Q: What does B3LYP-D4/C-PCM give for the first transition state in the aqueous cleavage of the B-O bond of B(OH)2-OSi(OH)3 (a cluster model of borosilicate glass) by acetic acid (3 further explicit waters, etchant at 1 mol/L, associative path; at this point: B-O forms and H transfer)?
A: The B–O distance to the leaving group is 1.440 angstrom, the absolute value of the imaginary frequency is 656 cm⁻¹, the internuclear distance of the nascent B–O bond is 1.657 angstrom and the bond angle between the attacking and departing groups is 106 deg.

Q: What does DFT-r2SCAN give for an N vacancy in a TiN(001)/amorphous Al2O3/TiN(001) stack with 5.2 more O per nm² (in the electrode, 4.3 Å from interface 1, coordinated by 6 Ti, 8.6×10¹³ cm⁻²) (remark: one site in one model; not checked against measurements)?
A: The defect formation energy at the electrode Fermi level, referenced to N2 molecules is 3.25 eV.

Q: What does scalar-relativistic r2SCAN give for an isolated neutral Cs–W atom pair (lowest-lying state found, unrestricted orbitals)?
A: The N↑ − N↓ at 0.4 Å separation is 1, the N↑ − N↓ at 0.45 Å separation is 1, the N↑ − N↓ at 0.5 Å separation is 1, the N↑ − N↓ at 0.6 Å separation is 1, the N↑ − N↓ at 0.7 Å separation is 3 and the N↑ − N↓ at 0.8 Å separation is 1.

Q: What does rev-vdW-DF2 give for interstitially dissolved S in the subsurface region of NiSi(111) terminated by Ni and Si (axes b < a < c, 1.3 S atoms/nm², most stable site 2.15 to 4.3 Å deep) (remark: this method missed its lab check on pure metals; a host atom moved far off its site; metastable, as a structure with a displaced host atom lies over 1 eV lower)?
A: The energy change on absorbing S from H2S(g) and releasing H2(g) (negative if energetically favourable) is 3.11 eV and the energy relative to adsorbed S is 4.48 eV.

Q: What does r2SCAN + Boltzmann transport with a constant mean free path give for ZrIrSn (P-62m) (r2SCAN structure) (remark: this method missed its lab check; so anisotropic that a polycrystal's value can lie far from the mean; numerically unsure, as it hardly conducts in one direction)?
A: The ordinary Hall coefficient R_0 at 295 K in a weak field parallel to a (negative for electron-like carriers) is 15.2 ×10⁻¹⁰ m³/C, the ordinary Hall resistivity per unit field ρ_H/B at 295 K for weak B along c (negative for electron-like conduction) is 145 ×10⁻¹⁰ m³/C and the directional mean of the ordinary Hall coefficient for ω_cτ ≪ 1 at 295 K (R_H < 0 for electrons) is 58.4 ×10⁻¹⁰ m³/C.

Task: estimate the ωB97M-V without VV10//ωB97X-D3(BJ) result for gaseous pyrimidine.
Answer: μ 2.35 D and mean electronic polarisability at zero frequency 8.59 Å³

Task: estimate the PBEsol ΔSCF on r2SCAN+rVV10 geometries result for a C atom (in C4H8O; bonded to H, O and C, and to Si of the surface) of reacted butanal (inserted into a surface Si-Si bond) on Si(100)-(2×1), with one Cl on each dimer atom (coverage 0.85 per nm²) (remark: not checked against measurements; other products may be lower).
Answer: core-level C 1s binding-energy shift (relative to C bonded to H, O and C in gaseous butanal) -2.78 eV

Q: What does B2GP-PLYP-D3(BJ)//ωB97X-D3(BJ) give for gaseous AlHEt (name: ethylhydridoaluminium)?
A: The IE_ad is 6.47 eV.

Q: What does B2GP-PLYP-D3(BJ)//ωB97X-D3(BJ) give for H atom elimination from NbH4 upon gas-phase electron capture to leave the NbH3⁻ anion (remark: not checked against measurements)?
A: The minimum energy thermochemically required for the reaction at 0 K is 1.43 eV.

Task: estimate the r2SCAN+rVV10 result for one Pd atom on suspended single-layer 1T-TiS2 with a closest-spaced pair of V_S, one per face (at its adsorption site) (remark: this method missed its lab check).
Answer: atom-to-midplane distance of the sheet 1.19 angstrom

Task: estimate the B2GP-PLYP-D3(BJ)//ωB97X-D3(BJ) result for the gas-phase dissociative ionization e⁻ + Sb(OMe) → Sb⁺ + OCH3 + 2 e⁻ (remark: not checked against measurements; an atom's spin-orbit lowering may be too small).
Answer: minimum energy thermochemically required for the reaction at 0 K 11.12 eV

Q: What does RPBE give for Ru2Si (Pnma, orthorhombic) (remark: not checked against measurements)?
A: The G/A (ballistic) across (001) is 0.535 ×10¹⁵ S/m², the G/A (ballistic) across (100) is 0.499 ×10¹⁵ S/m², the G/A (ballistic) across (010) is 0.736 ×10¹⁵ S/m², the G/A (ballistic) across (110) is 0.643 ×10¹⁵ S/m², the G/A (ballistic) across (101) is 0.541 ×10¹⁵ S/m² and the G/A (ballistic) across (011) is 0.680 ×10¹⁵ S/m².

Task: estimate the PBEsol at r2SCAN's lattice result for a defect pair of gallium-site lithium and oxygen-site nitrogen (LiGa–NO) in beta-Ga2O3 (charge 0, at a 6-fold site of Ga and a 3-fold site of O, C1 symmetry, local vibrational mode: the only one, mainly a stretch of O-N) (remark: its lab check passed, but had no case like this).
Answer: harmonic vibrational frequency 1089 cm⁻¹

Task: estimate the r2SCAN ΔSCF result for an In atom (with a share of the trapped electrons; neighbours O at 2.13, 2.23, 2.29, 2.31 and 2.50 Å; nearest metal In at 2.98 Å; 1.99 Å from the defect) at an O vacancy (charge 0; the missing O was bonded to 2 In, 1 Ga and 1 Zn; nearest metals In at 1.6 Å, In at 2.0 Å, Zn at 2.5 Å, Ga at 2.8 Å and Zn at 3.6 Å) in a-InGaZnO (In:Ga:Zn = 5:1:3) (remark: not checked against measurements; a learned potential made the glass).
Answer: In 3d chemical shift in binding energy, referenced to the average of all In sites in the defect-free film -0.08 eV

Task: estimate the RPBE + defect scattering theory result for interstitial Si in Mo3Si (Pm-3n) (remark: not checked against measurements; a host atom left its site as it relaxed).
Answer: dρ_0/dc (c → 0) 31.6 μΩ cm per at.%

Q: What does DD-PBE0 + transition-state theory with r2SCAN prefactors give for two H at a single O vacancy site in amorphous In Ga Zn oxide with In, Ga and Zn in the atomic ratio 2:1:1 (site average) (remark: a learned potential made the glass; not checked against measurements)?
A: The log10(k/s⁻¹) of the lowest-barrier metal-to-metal H hop at 100 °C, q = 0 is 5.9, the log10(k/s⁻¹) of the lowest-barrier metal-to-metal H hop at 250 °C, q = 0 is 8.0 and the log10(k/s⁻¹) of the lowest-barrier metal-to-metal H hop at 400 °C, q = 0 is 9.1.

Q: What does HSE06-D3(BJ)//r2SCAN+rVV10 give for the reaction O-H* + MoF6 → O-MoF5* + HF at a full inhibitor layer of acetic acid (bound by AcOH + OH* → C2H3O2* + H2O; 5.4 per nm²) on non-crystalline Al2O3 with 7.2 surface OH groups per square nanometer (lateral cell area: 1.11 nm²) (remark: not checked against measurements; one patch of a glass that a learned potential made; the reference layer relaxed to a lower form; the slab has a lower form)?
A: The reaction energy from the separated reactants to the separated products is 2.35 eV.

Q: What does transition-state theory on r2SCAN+rVV10 give for the reaction [C5H7O2]* + HfCl4 → Cl* + [C5H7O2]HfCl3* at a full inhibitor layer of acetylacetone (enol) (bound by Hacac + OH* → C5H7O2* + H2O; 2.0 per nm²), less one molecule per cell, on non-crystalline TiO2 with 4.1 surface OH groups per square nanometer (1.46 nm² periodic slab, gas held at 10 Pa) (remark: not checked against measurements; from a constrained structure, not a true saddle; one patch of a glass that a learned potential made; with estimated vibrations)?
A: The log10 of the attempt frequency for reaction from the adsorbed state in s⁻¹ at 250 °C is 13.1 and the log10(k/s⁻¹) from the adsorbed state at 250 °C is 6.8.

Q: What does r2SCAN+rVV10 give for the reaction SiH2(g) + H* → SiH3* (insertion in a surface bond) at a surface Si atom on H/Si(001)-(2×1) with one subsurface P atom under the active site (2.36 nm² slab cell) (remark: a structure isn't fully relaxed)?
A: The zero-point energy correction to the reaction energy from the separated reactants to the product is 0.15 eV.

Q: What does harmonic transition-state theory on rev-vdW-DF2 give for the reaction Ti(CH3)* + H* → Ti* + CH4* on Al-terminated γ-TiAl(110) (remark: this method missed its lab check on barriers; the saddle is only one stage's, and another may be higher; DFT didn't follow the whole path)?
A: The log10 of the forward rate constant in s⁻¹ at 200 °C, per site at unit coverages is 4.3, the log10 of the forward rate constant in s⁻¹ at 300 °C, per site at unit coverages is 6.0, the log10 of the forward rate constant in s⁻¹ at 400 °C, per site at unit coverages is 7.2 and the 300 °C reverse rate constant per site at unit coverages, log10(k/s⁻¹) is 8.9.

Q: What does PBE0-D3(BJ)//ωB97X-D3(BJ) give for the gas-phase dissociative electron attachment e⁻ + CFClBr → CFBr⁻ + Cl (remark: not checked against measurements)?
A: The minimum energy thermochemically required for the reaction at 0 K is 1.44 eV.

Task: estimate the PBEsol ΔSCF on HSE06 geometries result for an O atom (bonded to 2 Al at 1.74 to 1.79 Å and 1 Ga at 1.92 Å; 0.6 Å into the amorphous Al2O3 from the interface) in a stack of Al2O3/In0.5Ga0.5As(001) stack (cation-terminated substrate) (remark: atoms' shifts narrowly missed their lab check; one small model of the interface; the alloy is an ordered stand-in).
Answer: O 1s core-level shift with respect to the mean binding energy in the a-Al2O3 interior 0.06 eV, initial-state ΔBE(O 1s) vs. mean line in the a-Al2O3 interior 0.66 eV and final-state part of the O 1s CLS (vs. a-Al2O3 interior mean) -0.60 eV

Q: What does harmonic transition-state theory on optB88-vdW//rev-vdW-DF2 give for the surface step CH2C(CH2)O* + O* → CH2C(CH)O* + OH* on the (10-15) face of ruthenium (remark: the same calculation in rev-vdW-DF2 missed its lab check on barriers)?
A: The log10 of the forward rate constant in s⁻¹ at 200 °C, per site at unit coverages is -3.9, the log10 of the forward rate constant in s⁻¹ at 300 °C, per site at unit coverages is -0.9, the log10 of the forward rate constant in s⁻¹ at 400 °C, per site at unit coverages is 1.2 and the 300 °C reverse rate constant per site at unit coverages, log10(k/s⁻¹) is 1.3.

Q: What does scalar-relativistic r2SCAN give for an isolated neutral P–Sb atom pair (lowest-lying state found, unrestricted orbitals) (remark: the basis may hold a barely bound electron too tightly)?
A: The N↑ − N↓ at 0.4 Å separation is 2.

Q: What does optB88-vdW//rev-vdW-DF2 give for the reaction IrH(PF3)2* → IrH(PF3)* + PF3* on Al/Ir-terminated IrAl(110) (remark: the same calculation in rev-vdW-DF2 missed its lab check; only an estimate, as no saddle converged)?
A: The E_a from the adsorbed reactant is 0.93 eV.

Q: What does B2GP-PLYP-D3(BJ)//ωB97X-D3(BJ) give for the gas-phase dissociation InCl2(NEt2) → InCl(NEt2) + Cl (remark: not checked against measurements)?
A: The dissociation energy at 0 K is 3.62 eV.

Q: What does r2SCAN-D4/SMD//B3LYP-D4 with 12 explicit outer waters give for the formation of neutral [Cu(C6H4O2)(H2O)2] plus H2O and H⁺ from the [Cu(C6H5O2)(H2O)3]⁺ cation in water (ligand, in any protonation state: catecholate) (remark: the same calculation in ωB97M-V/SMD missed its lab check; the method's mean absolute error on like measurements is 2.6 log units; a structure keeps a stray imaginary mode; a ligand is largely a radical, so the oxidation state is only formal)?
A: The acidity constant pK_a at 25 °C is 2.6.

Q: What does r2SCAN+rVV10 give for (Sb, N) co-doped anatase TiO2 (2 Sb_Ti + 2 N_O in 8 f.u.) (stress-free orthorhombic cell (Pmm2), most stable ordering examined) (remark: not checked against measurements)?
A: The length of the shortest cell axis is 3.783 angstrom, the middle lattice parameter is 3.816 angstrom, the largest unit cell length is 9.882 angstrom, the V/Z is 35.66 Å³ and the maximum displacement from an ideal lattice site is 0.17 angstrom.

Task: estimate the optB88-vdW//rev-vdW-DF2 result for the reaction CH2CH* + O* → C2H2* + OH* on Ir(211) (remark: the same calculation in rev-vdW-DF2 missed its lab check).
Answer: E_a relative to separately adsorbed reactants 1.98 eV

Task: estimate the r2SCAN with HSE06 band edges result for interstitial Cr in tetragonal BaTiO3 (P4mm) (remark: the perfect host is probably unstable at 0 K; a lower state may be missing; such peaks were too low in GaN).
Answer: emission maximum assuming radiative electron capture by a center of charge +3 0.86 eV

Q: What does r2SCAN on r2SCAN+rVV10 geometries give for Zr dopant on the Hf site at the 180° (010) domain wall in orthorhombic Pca2_1 Hf0.5Zr0.5O2 (Pbca-type DW (tetragonal-mode reversal, no polar-layer shift), alternating (001) cation planes, charge state 0, defect site (0, 0, 0) of the nonpolar parent, 53 Å² of DW per defect) (remark: not checked against measurements)?
A: The defect–domain-wall binding energy (positive = attractive) is 0.002 eV and the energy difference between the two domains (absolute value) is 0.000 eV.

Task: estimate the r2SCAN with semicore states result for an In atom (bonded to 5 O at 2.04 to 2.64 Å) in amorphous In-Ga-Zn oxide (In:Ga:Zn = 3:1:2) (defect-free, quenched sample 5) (remark: such values missed their lab check, which had only other elements; a learned potential made the glass; the sign means little, as η is near 1).
Answer: ¹¹⁵In C_Q 325 MHz